isolated Zn⁰–Mo⁰ atom pair, in the lowest electronic state located | scalar-relativistic r2SCAN | highest occupied molecular orbital energy at a separation of 0.7 Å -3.73 eV | highest occupied molecular orbital energy at a separation of 0.8 Å -3.77 eV | highest occupied molecular orbital energy at a separation of 0.9 Å -3.80 eV | highest occupied molecular orbital energy at a separation of 1 Å -3.86 eV | highest occupied molecular orbital energy at a separation of 1.1 Å -3.94 eV | highest occupied molecular orbital energy at a separation of 1.2 Å -4.25 eV
isolated Sc⁰–Ba⁰ atom pair, in the lowest electronic state located | scalar-relativistic r2SCAN | highest occupied molecular orbital energy at a separation of 0.6 Å -3.38 eV | highest occupied molecular orbital energy at a separation of 0.7 Å -2.40 eV | highest occupied molecular orbital energy at a separation of 0.8 Å -3.28 eV | highest occupied molecular orbital energy at a separation of 0.9 Å -3.31 eV | highest occupied molecular orbital energy at a separation of 1 Å -3.31 eV | highest occupied molecular orbital energy at a separation of 1.1 Å -3.25 eV
isolated Mg⁰–Rb⁰ atom pair, in the lowest electronic state located | scalar-relativistic r2SCAN | highest occupied molecular orbital energy at a separation of 1.8 Å -2.38 eV | highest occupied molecular orbital energy at a separation of 2 Å -2.31 eV | highest occupied molecular orbital energy at a separation of 2.2 Å -2.20 eV | highest occupied molecular orbital energy at a separation of 2.4 Å -2.08 eV | highest occupied molecular orbital energy at a separation of 2.6 Å -1.97 eV | highest occupied molecular orbital energy at a separation of 2.8 Å -2.41 eV
isolated Pd⁰–Sb⁰ atom pair, in the lowest electronic state located | scalar-relativistic r2SCAN | highest occupied molecular orbital energy at a separation of 2.4 Å -4.93 eV
an isolated pair of neutral Sc and Hg atoms, lowest electronic state found | scalar-relativistic r2SCAN | highest occupied molecular orbital energy at a separation of 0.3 Å -4.16 eV | highest occupied molecular orbital energy at a separation of 0.35 Å -4.73 eV | highest occupied molecular orbital energy at a separation of 0.4 Å -2.78 eV | highest occupied molecular orbital energy at a separation of 0.45 Å -2.27 eV | highest occupied molecular orbital energy at a separation of 0.5 Å -3.13 eV | highest occupied molecular orbital energy at a separation of 0.6 Å -3.79 eV
isolated Zn⁰–Rh⁰ atom pair, in the lowest electronic state located | scalar-relativistic r2SCAN | highest occupied molecular orbital energy at a separation of 1.3 Å -4.05 eV | highest occupied molecular orbital energy at a separation of 1.4 Å -4.43 eV | highest occupied molecular orbital energy at a separation of 1.5 Å -4.52 eV | highest occupied molecular orbital energy at a separation of 1.6 Å -4.19 eV | highest occupied molecular orbital energy at a separation of 1.8 Å -4.14 eV | highest occupied molecular orbital energy at a separation of 2 Å -4.12 eV
isolated B⁰–Hg⁰ atom pair, in the lowest electronic state located | scalar-relativistic r2SCAN | highest occupied molecular orbital energy at a separation of 1.8 Å -4.59 eV | highest occupied molecular orbital energy at a separation of 2 Å -4.50 eV | highest occupied molecular orbital energy at a separation of 2.2 Å -4.43 eV
isolated Lu⁰–Au⁰ atom pair, in the lowest electronic state located | scalar-relativistic r2SCAN | highest occupied molecular orbital energy at a separation of 1.6 Å -3.61 eV | highest occupied molecular orbital energy at a separation of 1.8 Å -3.72 eV | highest occupied molecular orbital energy at a separation of 2 Å -3.87 eV | highest occupied molecular orbital energy at a separation of 2.2 Å -4.04 eV
isolated Mg⁰–Au⁰ atom pair, in the lowest electronic state located | scalar-relativistic r2SCAN | highest occupied molecular orbital energy at a separation of 1.2 Å -3.80 eV | highest occupied molecular orbital energy at a separation of 1.3 Å -3.78 eV | highest occupied molecular orbital energy at a separation of 1.4 Å -3.82 eV | highest occupied molecular orbital energy at a separation of 1.5 Å -3.87 eV | highest occupied molecular orbital energy at a separation of 1.6 Å -3.94 eV | highest occupied molecular orbital energy at a separation of 1.8 Å -4.08 eV
an isolated pair of neutral Sc and Mn atoms, lowest electronic state found | scalar-relativistic r2SCAN | highest occupied molecular orbital energy at a separation of 0.2 Å -3.62 eV | highest occupied molecular orbital energy at a separation of 0.25 Å -3.18 eV | highest occupied molecular orbital energy at a separation of 0.3 Å -4.26 eV | highest occupied molecular orbital energy at a separation of 0.35 Å -4.03 eV | highest occupied molecular orbital energy at a separation of 0.4 Å -3.76 eV | highest occupied molecular orbital energy at a separation of 0.45 Å -3.52 eV
an isolated pair of neutral Si and Sc atoms, lowest electronic state found | scalar-relativistic r2SCAN | highest occupied molecular orbital energy at a separation of 1 Å -2.87 eV | highest occupied molecular orbital energy at a separation of 1.1 Å -2.24 eV | highest occupied molecular orbital energy at a separation of 1.2 Å -3.21 eV | highest occupied molecular orbital energy at a separation of 1.3 Å -3.33 eV | highest occupied molecular orbital energy at a separation of 1.4 Å -3.44 eV | highest occupied molecular orbital energy at a separation of 1.5 Å -3.57 eV
isolated Na⁰–As⁰ atom pair, in the lowest electronic state located | scalar-relativistic r2SCAN | highest occupied molecular orbital energy at a separation of 0.2 Å -4.12 eV | highest occupied molecular orbital energy at a separation of 0.25 Å -3.77 eV | highest occupied molecular orbital energy at a separation of 0.3 Å -4.10 eV | highest occupied molecular orbital energy at a separation of 0.35 Å -4.92 eV | highest occupied molecular orbital energy at a separation of 0.4 Å -6.39 eV | highest occupied molecular orbital energy at a separation of 0.45 Å -5.98 eV
isolated As⁰–Te⁰ atom pair, in the lowest electronic state located | scalar-relativistic r2SCAN | highest occupied molecular orbital energy at a separation of 1.4 Å -3.02 eV | highest occupied molecular orbital energy at a separation of 1.5 Å -3.17 eV | highest occupied molecular orbital energy at a separation of 1.6 Å -3.33 eV | highest occupied molecular orbital energy at a separation of 1.8 Å -3.71 eV | highest occupied molecular orbital energy at a separation of 2 Å -4.12 eV | highest occupied molecular orbital energy at a separation of 2.2 Å -4.51 eV
an isolated pair of neutral Si and Cs atoms, lowest electronic state found | scalar-relativistic r2SCAN | highest occupied molecular orbital energy at a separation of 0.6 Å -3.43 eV | highest occupied molecular orbital energy at a separation of 0.7 Å -3.56 eV | highest occupied molecular orbital energy at a separation of 0.8 Å -3.61 eV | highest occupied molecular orbital energy at a separation of 0.9 Å -3.97 eV | highest occupied molecular orbital energy at a separation of 1 Å -3.80 eV | highest occupied molecular orbital energy at a separation of 1.1 Å -2.92 eV
an isolated pair of neutral Xe and Au atoms, lowest electronic state found | scalar-relativistic r2SCAN | highest occupied molecular orbital energy at a separation of 0.9 Å -2.64 eV | highest occupied molecular orbital energy at a separation of 1 Å -2.49 eV | highest occupied molecular orbital energy at a separation of 1.1 Å -2.66 eV | highest occupied molecular orbital energy at a separation of 1.2 Å -2.94 eV | highest occupied molecular orbital energy at a separation of 1.3 Å -3.21 eV | highest occupied molecular orbital energy at a separation of 1.4 Å -3.44 eV
isolated Rb⁰–Cs⁰ atom pair, in the lowest electronic state located | scalar-relativistic r2SCAN | highest occupied molecular orbital energy at a separation of 0.35 Å -3.52 eV | highest occupied molecular orbital energy at a separation of 0.4 Å -3.50 eV | highest occupied molecular orbital energy at a separation of 0.45 Å -4.41 eV | highest occupied molecular orbital energy at a separation of 0.5 Å -3.99 eV | highest occupied molecular orbital energy at a separation of 0.6 Å -4.61 eV | highest occupied molecular orbital energy at a separation of 0.7 Å -3.25 eV
isolated B⁰–Kr⁰ atom pair, in the lowest electronic state located | scalar-relativistic r2SCAN | highest occupied molecular orbital energy at a separation of 0.125 Å -3.44 eV | highest occupied molecular orbital energy at a separation of 0.15 Å -3.38 eV | highest occupied molecular orbital energy at a separation of 0.2 Å -3.35 eV | highest occupied molecular orbital energy at a separation of 0.25 Å -3.38 eV | highest occupied molecular orbital energy at a separation of 0.3 Å -3.26 eV | highest occupied molecular orbital energy at a separation of 0.35 Å -3.09 eV
isolated Mg⁰–Os⁰ atom pair, in the lowest electronic state located | scalar-relativistic r2SCAN | highest occupied molecular orbital energy at a separation of 1.2 Å -3.74 eV | highest occupied molecular orbital energy at a separation of 1.3 Å -3.53 eV | highest occupied molecular orbital energy at a separation of 1.4 Å -4.09 eV | highest occupied molecular orbital energy at a separation of 1.5 Å -3.87 eV | highest occupied molecular orbital energy at a separation of 1.6 Å -3.60 eV | highest occupied molecular orbital energy at a separation of 1.8 Å -3.15 eV
isolated Ne⁰–Tl⁰ atom pair, in the lowest electronic state located | scalar-relativistic r2SCAN | highest occupied molecular orbital energy at a separation of 2 Å -2.71 eV | highest occupied molecular orbital energy at a separation of 2.2 Å -2.75 eV | highest occupied molecular orbital energy at a separation of 2.4 Å -2.79 eV | highest occupied molecular orbital energy at a separation of 2.6 Å -2.82 eV | highest occupied molecular orbital energy at a separation of 2.8 Å -2.85 eV | highest occupied molecular orbital energy at a separation of 3 Å -2.87 eV
isolated Nb⁰–W⁰ atom pair, in the lowest electronic state located | scalar-relativistic r2SCAN | highest occupied molecular orbital energy at a separation of 1.4 Å -3.30 eV | highest occupied molecular orbital energy at a separation of 1.5 Å -3.58 eV | highest occupied molecular orbital energy at a separation of 1.6 Å -3.91 eV | highest occupied molecular orbital energy at a separation of 1.8 Å -4.19 eV | highest occupied molecular orbital energy at a separation of 2 Å -4.11 eV
isolated neutral Cl–Cl atom pair, in the lowest electronic state located | scalar-relativistic r2SCAN | highest occupied molecular orbital energy at a separation of 0.15 Å -3.74 eV | highest occupied molecular orbital energy at a separation of 0.2 Å -3.22 eV | highest occupied molecular orbital energy at a separation of 0.25 Å -3.01 eV | highest occupied molecular orbital energy at a separation of 0.3 Å -2.30 eV | highest occupied molecular orbital energy at a separation of 0.35 Å -9.27 eV | highest occupied molecular orbital energy at a separation of 0.4 Å -8.01 eV
isolated Rb⁰–Nb⁰ atom pair, in the lowest electronic state located | scalar-relativistic r2SCAN | highest occupied molecular orbital energy at a separation of 1.3 Å -4.26 eV | highest occupied molecular orbital energy at a separation of 1.4 Å -4.08 eV | highest occupied molecular orbital energy at a separation of 1.5 Å -3.91 eV | highest occupied molecular orbital energy at a separation of 1.6 Å -3.60 eV | highest occupied molecular orbital energy at a separation of 1.8 Å -3.14 eV | highest occupied molecular orbital energy at a separation of 2 Å -2.88 eV
isolated Sc⁰–Cs⁰ atom pair, in the lowest electronic state located | scalar-relativistic r2SCAN | highest occupied molecular orbital energy at a separation of 0.6 Å -1.52 eV | highest occupied molecular orbital energy at a separation of 0.7 Å -3.37 eV | highest occupied molecular orbital energy at a separation of 0.8 Å -3.82 eV | highest occupied molecular orbital energy at a separation of 0.9 Å -3.92 eV | highest occupied molecular orbital energy at a separation of 1 Å -3.78 eV | highest occupied molecular orbital energy at a separation of 1.1 Å -3.48 eV
isolated He⁰–Hf⁰ atom pair, in the lowest electronic state located | scalar-relativistic r2SCAN | highest occupied molecular orbital energy at a separation of 0.35 Å -4.15 eV | highest occupied molecular orbital energy at a separation of 0.4 Å -3.78 eV | highest occupied molecular orbital energy at a separation of 0.45 Å -4.46 eV | highest occupied molecular orbital energy at a separation of 0.5 Å -4.61 eV | highest occupied molecular orbital energy at a separation of 0.6 Å -4.82 eV | highest occupied molecular orbital energy at a separation of 0.7 Å -4.77 eV